{"formula": "MgCdSe2", "sg": "R3m", "case": "-2.4% uniaxial strain along [0001]", "xc": "SevenNet-0 (machine-learned potential)", "atomic volume [Å3/atom]": 28.1}
{"formula": "BeMg3H4F4", "sg": "No. 5", "xc": "r2SCAN meta-GGA", "average distance d_avg from Be to the 4 nearest atoms [angstrom]": 1.502, "average distance d_avg from Mg to the 4 nearest atoms [angstrom]": 1.835}
{"formula": "GaWHf", "sg": "No. 74", "xc": "r2SCAN+SOC", "atomic volume [Å3/atom]": 17.3}
{"formula": "RbCl2", "sg": "No. 12", "xc": "r2SCAN meta-GGA", "calculated minimum direct band gap [eV]": 2.955}
{"formula": "RhRu", "sg": "No. 129", "xc": "r2SCAN meta-GGA", "atomic volume [Å3/atom]": 13.6}
{"formula": "SnB2TiS6", "sg": "R-3", "case": "-0.5% biaxial strain in the (0001) plane", "xc": "HSE06 hybrid DFT", "calculated energy band gap [eV]": 1.02}
{"formula": "Zn4SeTe3", "sg": "No. 160", "xc": "r2SCAN meta-GGA", "lowest zone-center optical phonon frequency (negative if imaginary) [cm⁻¹]": 36.20}
{"formula": "HgCdMgS3", "sg": "No. 156", "xc": "PET-OMat-S (machine-learned potential)", "remark": "without LO-TO splitting", "maximum zone-center phonon frequency (no LO-TO splitting) [cm⁻¹]": 336}
{"formula": "AuCa2", "sg": "No. 64", "xc": "HSE06 hybrid DFT", "atomic volume [Å3/atom]": 34.6}
{"formula": "SnAg2Cu", "sg": "No. 139", "xc": "DFT-LDA", "formation energy per atom [eV atom⁻¹]": 0.05}
{"formula": "ZnCd6Se3Te4", "sg": "No. 160", "xc": "DFT (PBEsol)", "incompressibility [GPa]": 46}
{"formula": "Si3Ge5", "sg": "No. 160", "xc": "HSE06 hybrid DFT", "calculated minimum direct band gap [eV]": 1.185}